Computed values

Ba-Ag-Ga compound Ba2Ag5Ga3 [P-4m2, #115] | r2SCAN meta-GGA | maximum ρλ over the transport axes: 37.1 ×10⁻¹⁶ Ω m²
C14H12N2O6Zn [C2/c, #15] | r2SCAN+rVV10 | electron effective mass along [010]: 4.5 m_e
HfTiPd [I4mm] | r2SCAN meta-GGA | total DOS at the Fermi energy calculated with SOC: 0.59 per eV per atom
GdY2As3 (gadolinium yttrium arsenide) [P-3m1, #164] | HSE06 hybrid DFT | theoretical energy gap: 0.00 eV
Li6CaAmO6 (lithium calcium americium oxide) [P-31c, #163] | r2SCAN shifted to the HSE06 gap | theoretical E_onset − E_g: 0.17 eV | optical absorption edge at 10 μm⁻¹ (direct transitions only): 4.67 eV | α_dir(589 nm): 0.00 per μm | ideal solar cell efficiency for a 0.5 μm thick absorber with direct absorption only: 8.0 %
La2Rh4IrB4 [Fmmm] | r2SCAN meta-GGA | absorptive part of the interband relative permittivity at 0.5 eV: 27 | absorptive part of the interband relative permittivity at 0.75 eV: 22 | absorptive part of the interband relative permittivity at 1 eV: 26 | absorptive part of the interband relative permittivity at 1.25 eV: 34 | absorptive part of the interband relative permittivity at 1.5 eV: 23 | absorptive part of the interband relative permittivity at 2 eV: 20
Ti9NbAl2 [P4/mmm] | r2SCAN meta-GGA | absorptive part of the interband relative permittivity at 3 eV: 15 | absorptive part of the interband relative permittivity at 5 eV: 7.0
Ni2SiP [P2_1/c, #14] | r2SCAN meta-GGA | nearest-neighbour bond length d(Ni–P): 2.22 Å | nearest-neighbour bond length d(Ni–Si): 2.32 Å
CsNa(ClO4)2 [R-3m] | r2SCAN meta-GGA | formation energy: -0.71 eV atom⁻¹
filled skutterudite PrRu4As12 | r2SCAN meta-GGA | absorptive part of the interband relative permittivity at 0.5 eV: 21 | absorptive part of the interband relative permittivity at 0.75 eV: 6.9 | absorptive part of the interband relative permittivity at 1 eV: 5.4 | absorptive part of the interband relative permittivity at 1.25 eV: 6.5 | absorptive part of the interband relative permittivity at 1.5 eV: 14 | absorptive part of the interband relative permittivity at 2 eV: 16
CuTaSe3 (copper tantalum selenide) [Pnma, #62] | r2SCAN meta-GGA | modulus of rigidity: 24.6 GPa | Young's modulus E: 62.3 GPa | Poisson ratio: 0.27 | density: 7.12 g/cm³ | B: 42.7 GPa | A_U: 0.82
Sr-Pd-Cu-Ga compound SrPdCuGa2 [I-4m2, #119] | r2SCAN meta-GGA | real part of the dielectric constant at a wavelength of 633 nm: -10 | dielectric loss factor ε″ at 633 nm wavelength: 14
Ru2ZnSb [Fm-3m] | r2SCAN meta-GGA | ratio of absorption cross-section to particle volume for a small sphere suspended in water at wavelengths of 400 to 700 nm: 14 μm²/μm³ | ratio of absorption cross-section to particle volume for a small sphere suspended in water at wavelengths of 700 to 1350 nm: 10 μm²/μm³
CaCu3Sn4O12 (calcium copper tin oxide) [Im-3, #204] | r2SCAN shifted to the HSE06 gap | long-wavelength limit of the optical refractive index n_∞: 2.03 | ion-clamped dielectric constant: 4.14 | optical constant n at 589 nm: 2.09 | Abbe number (ν_d): 24 | optical absorption edge at 1 μm⁻¹ (direct transitions only): 3.70 eV | theoretical E_onset − E_g: 0.54 eV
KLi2Sb3S6 [C2/m, #12] | r2SCAN meta-GGA | m*_DOS (electrons): 0.57 m_e | electron effective density of states (Nc) at 300 K: 1.1e+19 cm⁻³ | energy separation to the next conduction band: 0.75 eV | m_h*: 0.95 m_e | hole DOS effective mass: 2.7 m_e | effective density of states in the valence band at 300 K: 1.1e+20 cm⁻³
K4MnMo3O12 (potassium manganese molybdenum oxide) [P-1, #2] | r2SCAN+U | ∂E_g/∂p: -112 meV/GPa | theoretical volumetric deformation potential of the energy gap: 2.85 eV | theoretical a_V (lowest direct gap): 2.89 eV | logarithmic derivative of the magnetic moment with respect to volume: 0.02 | B: 25.5 GPa